First-principles data

Fe2Pt5Zn (space group I4/mmm, no. 139) (ferromagnetic) was studied in LDA, where its DOS within ~0.4 eV of EF equals 0.808 states/eV per atom, its spin polarization ratio near the Fermi energy equals -10.90 % and its highest spin moment of any atom equals 2.890 μB.
CuCd2GaTe4 (space group I-42m, no. 121) was studied in r²SCAN, where its calculated bandgap equals 0.76 eV.